Computed values

When the Sc_Hf–V_O complex in HfZrO₄ (space group Pc) (O position, neighbour shell 2 Hf + 2 Zr averaging 2.19 Å, spin moment 0 μB at q = -1, 1 μB at q = -2) is calculated with HSE06 (remark: the pair isn't bound at some charges; from an extrapolated curve; such barriers missed their lab check, and real ones can be far lower), the Marcus capture barrier (electron capture at charge -1) is 0.07 eV.
We ran r²SCAN+rVV10 on one Sr atom on free-standing monolayer GaS with one S vacancy in the upper face (where it lands from below) (remark: this method missed its lab check) and found that its height above the sheet's mid-plane is -4.15 Å.
When the Sr_Ga defect in wurtzite GaN (charge 0, spin 1/2, about Cs symmetry, nucleus: Ga with 4 N at 1.92 to 1.98 Å, 1.98 Å from the atom with the most spin) is calculated with HSE06 (remark: the isotropic part lacks core polarization), the isotropic ⁶⁹Ga hyperfine coupling a is -71.4 MHz and the axial ⁶⁹Ga hyperfine coupling b (A∥ = a + 2b) is -2.41 MHz.
We ran rev-vdW-DF2//r²SCAN+rVV10 on the ligand transfer F* + SOCl2 → Cl* + SOFCl, which hands Cl to a top Hf atom (originally bonded to 6 F) on HfF₄ in amorphous form (in-plane supercell area: 1.39 nm2) (remark: r2SCAN+rVV10 missed its lab check on barriers; a lower path may exist; one site of one small amorphous model; the barrier may be largely the molecule's release from another site) and found that its activation barrier (from the adsorbed state) is 0.77 eV, its transition-state energy (relative to the separated reactants) is 0.00 eV, its reverse barrier (from the adsorbed products) is 0.11 eV and its overall barrier (largest rise from any state to a later one, desorption included) is 1.01 eV.
When ZnTe (space group F-43m) doped with Cl to 1.1×10²¹ cm⁻³ (6.25% substitution of Te) (periodically repeated neutral impurity, at the pure host's r2SCAN+rVV10 lattice constants, SOC not included) is calculated with TASK on r²SCAN geometries (remark: not checked against measurements), the Fermi level above the conduction band edge (undoped host with as many electrons in rigid bands) is 0.592 eV and the density of states at the Fermi level (undoped host with as many electrons in rigid bands) is 6.2e+21 per eV per cm³.
We ran r²SCAN on an In atom (bonded to 4 O; to 5 O without the defect; 2.41 Å from the defect) at an O vacancy (charge +2; the missing O was bonded to 3 In; nearest metals In at 2.1 Å, In at 2.2 Å, In at 2.4 Å, Ga at 3.2 Å and In at 3.3 Å) in amorphous form of InGaZnO₄ (remark: such values missed their lab check, which had only other elements; a learned potential made the glass) and found that its quadrupole coupling C_Q of ¹¹⁵In is 95 MHz and its field-gradient asymmetry η is 0.81.
When the reaction Ni(tmeda)Cl2* + Al(N(CH3)2)2* → Ni(tmeda)Cl* + Al(N(CH3)2)2Cl* on Al-terminated Ni2Al3(10-11) (tmeda: tetramethylethylenediamine) is calculated with harmonic transition-state theory on rev-vdW-DF2 (remark: this method missed its lab check on barriers), the log10 of the forward rate constant in s⁻¹ (200 °C, per site at unit coverages) is 8.8, the log10 of the forward rate constant in s⁻¹ (300 °C, per site at unit coverages) is 9.7, the log10 of the forward rate constant in s⁻¹ (400 °C, per site at unit coverages) is 10.4 and the log10 of the backward rate constant in s⁻¹ (300 °C, per site at unit coverages) is 1.8.
We ran ωB97X-D3(BJ) on the gas-phase protolysis Ti(CH3)Cl3 + (CH3)3CNH2 → Ti((CH3)3CNH)Cl3 + CH4 and found that its Ti-C distance (reacting bond in the first reactant) is 2.01 Å, its Ti-C Mayer bond order (reacting bond in the first reactant) is 1.20, its Hirshfeld charge on the Ti in the first reactant is 0.45 e, its H-N distance (reacting bond in the second reactant) is 1.02 Å and its H-N Mayer bond order (reacting bond in the second reactant) is 0.99.
When GaAlAs2 (P-4m2) with Be on 6.25% of the Ga sites (6.8×10²⁰ cm⁻³) (ordered alloy, periodic array of neutral dopants, at the undoped r2SCAN lattice, no spin-orbit coupling) is calculated with TASK on r²SCAN geometries (remark: not checked against measurements), the energy of the conduction valley at Γ relative to the band edge (undoped host) is 0.160 eV, the change on doping in the energy of the conduction valley at Γ relative to the band edge is 0.004 eV, the energy of the conduction valley at 0.94 of the way from Γ to M relative to the band edge (undoped host) is 0.352 eV and the change on doping in the energy of the conduction valley at 0.94 of the way from Γ to M relative to the band edge is -0.007 eV.
When the surface step AlH(CH₃)₂(ads) → AlH(CH₃)(ads) + CH₃(ads) on Al/Sc-terminated Al₃Sc(111) with a preadsorbed N(CH₃)₂ coverage of 4.3 nm⁻² (periodic surface cell of 1.16 square nanometres) is calculated with rev-vdW-DF2 (remark: this method missed its lab check on clean surfaces' barriers; the barrier may be far too high, as the path may not begin at the reactant's lowest pose; the surface itself rearranges; it binds differently on the clean surface), the energy of the transition state less that on the clean surface, both relative to the gas is 1.02 eV.
When c-C(CO)CHCHCHCH/Ir(100) is calculated with optB88-vdW//rev-vdW-DF2 (remark: the same calculation in rev-vdW-DF2 missed its lab check), the adsorption energy (negative if bound) is -3.90 eV and the formation energy (against H2O(g), CH4(g) and H2(g)) is 5.16 eV.
When a Zr atom (bonded to 6 O at 2.04 to 2.31 Å; 2.5 Å from the defect's centre; 4.1 Å into the amorphous ZrO2 from the interface) at an O vacancy (charge +2; 5.6 Å into the amorphous ZrO2 from the interface) in a stack of amorphous ZrO2 on amorphous Al2O3 is calculated with r²SCAN ΔSCF on HSE06 geometries (remark: atoms' shifts narrowly missed their lab check; one small model of the interface; includes a wider rearrangement of the stack), the core-level Zr 3d binding-energy shift (relative to the mean line inside the amorphous ZrO2 without the defect) is 0.50 eV.
We ran BEEF-vdW on rescaled rev-vdW-DF2 geometries on atomic N on the Co/Si-terminated CoSi(100) surface (1.3 N atoms/nm², most stable site) (remark: the same calculation in rev-vdW-DF2 missed its lab check on pure metals; the clean slab may be magnetic) and found that its adsorption energy (N taken from gaseous NH3 minus 3/2 H2, negative if exothermic) is 0.89 eV.
When an ordered monolayer of the carboxylic acid C7H5F9O2 (R-COOH → RCOO* + H*, R = 1H,1H,2H,2H-perfluorohexyl, H* on a surface anion) on pristine m-HfO₂(001) is calculated with BEEF-vdW on rev-vdW-DF2 geometries (remark: not checked against measurements; the surface may rebuild to a lower form; a small difference, which magnifies errors; at one density or more, includes a rearrangement of the surface), the reaction energy per added molecule (on going from 1.90 to 2.53 per nm², negative if favourable) is -2.0 eV and the reaction energy per added molecule (on going from 2.53 to 3.79 per nm², negative if favourable) is -1.5 eV.
We ran PBE0-D3(BJ)/SMD//B3LYP-D4 on the breaking of the In-N bond in a cluster model of InN, InF₂(H₂O)-NHIn(OH)₂(H₂O), on reaction with H₃PO₄ in the aqueous phase (1 M etchant, 3 more waters treated explicitly, bond from the metal to the incoming group forms first) (remark: this method missed its lab check; includes the metal's uptake of water; the metal may hold too few waters; forms with a further bridge, which can be much lower, were left out) and found that its Gibbs energy of the reactant complex relative to the separated reactants (25 °C) is -80.9 kJ/mol, its Gibbs energy of the first transition state relative to the separated reactants (In-O forms, 25 °C) is -64.1 kJ/mol, its Gibbs energy of the intermediate relative to the separated reactants (with the bond whole and a new group other than water on the metal, 25 °C) is -87.9 kJ/mol, its Gibbs energy of the second transition state relative to the separated reactants (In-N breaks and H transfer, 25 °C) is -18.8 kJ/mol and its Gibbs energy of the product complex relative to the separated reactants (25 °C) is -110.3 kJ/mol.
We ran rev-vdW-DF2 on the band of the torsion of OH bonded to Si (one mode per cell) at the reacting site after the step Ge-O-H* + Hf(NMe2)4 → Ge-O-Hf(NMe2)3* + HNMe2 (earlier: GeCl4 binds at O-H and loses Cl as HCl, then H2O replaces the grafted group's Cl with OH, releasing HCl (three times)) on OH-terminated α-cristobalite SiO₂(101) with 4.9 single Si-OH groups per nm² (slab model with a cell area of 1.6 nm²) (remark: not checked against measurements; the product may have lower forms) and found that its infrared intensity (per cell, field normal to the surface) is 2.3 km/mol.
We ran LC-ωPBE-D3(BJ)/SMD//B3LYP-D4 with no outer waters on the aqueous equilibrium [Cu(C5H7O2)(H2O)4]⁺ + C5H7O2⁻ ⇌ [Cu(C5H7O2)2(H2O)2] + 2 H2O (ligand, in any protonation state: acetylacetonate) (remark: the same calculation in ωB97M-V/SMD missed its lab check; the method's mean absolute error on like measurements is 10.4 log units) and found that its log10 of the binding constant at 25 °C is 14.9.
We ran r²SCAN on an In atom (bonded to 5 O; 3.37 Å from the defect) at interstitial H (charge -1; as H on metal; nearest metals Zn at 1.7 Å, Zn at 1.8 Å, Zn at 2.9 Å, Zn at 2.9 Å and In at 3.1 Å) in amorphous In-Ga-Zn oxide (In:Ga:Zn = 5:1:6) (remark: such values missed their lab check, which had only other elements; a learned potential made the glass; usually not the lowest form at this charge; the sign means little, as η is near 1) and found that its quadrupole coupling C_Q of ¹¹⁵In is 189 MHz and its field-gradient asymmetry η is 0.91.
We ran binary-encounter-Bethe (BEB) theory on G0W0 levels//ωB97X-D3(BJ) on gaseous HOCO (name: hydroxyformyl radical) (remark: not checked against measurements) and found that its electron energy at the peak of the ionization cross section is 96 eV.
When the Si-Si bond-breaking attack of HF₂⁻(aq) on the Si(OH)₃-SiF₃ cluster model of silicon (microsolvated by 3 extra waters, 1 mol/L etchant, associative route) is calculated with B3LYP-D4/C-PCM (remark: this method missed its lab check), the Gibbs energy rise at 25 °C (between the two points that set ωB97M-V's barrier) is 30.5 kJ/mol.
When the reaction HfCpCl3* → HfCl3* + (Cp)* on Hf/N-terminated HfN(100) is calculated with rev-vdW-DF2 (remark: this method puts whole depositions too far uphill), the reaction energy (each species adsorbed separately) is 0.46 eV.
When gaseous W(vinyl)Cl5 (name: pentachloro(vinyl)tungsten) is calculated with binary-encounter-Bethe (BEB) theory on G0W0 levels//ωB97X-D3(BJ) (remark: not checked against measurements), the total electron-impact ionization cross section at 12 eV is 0.779 Å², the total electron-impact ionization cross section at 15 eV is 4.26 Å², the total electron-impact ionization cross section at 20 eV is 11.1 Å², the total electron-impact ionization cross section at 30 eV is 20.0 Å², the total electron-impact ionization cross section at 50 eV is 26.6 Å² and the total electron-impact ionization cross section at 70 eV is 27.7 Å².
We ran HISS on a Si dangling bond (backed by three N) after H addition, near the interface of Si₃N₄ on the polar faces of Al₀.₂₅Ga₀.₇₅N (Al₀.₂₅Ga₀.₇₅N(0001̄)/a-Si₃N₄, N face, interface 2, distance 1.0 Å into a-Si₃N₄) (remark: one site in one model; shallow levels aren't counted; a lower structure may be missing; a form with H as a separate proton is probably lower) and found that its stable charge across the gap of Al0.25Ga0.75N is 0.00 e.
We ran ωB97M-V/SMD//B3LYP-D4 on the aqueous cleavage of the Si-H bond of SiH2(OH)-H by F⁻ (3 further explicit waters, etchant at 1 mol/L, associative path) (remark: this method missed its lab check; the change with temperature is unreliable) and found that its Gibbs energy barrier at 80 °C (largest rise from the reactants or any minimum reached first) is 95.1 kJ/mol and its log10 of the Eyring rate per bond in s⁻¹ (80 °C, 1 mol/L of etchant) is -1.2.